Simulation summary

Compound & Symmetry & Theory & D(E_F) [per eV per atom] \\
\hline
Ca2Ni12P7 & P-6 & r2SCAN & 0.70 \\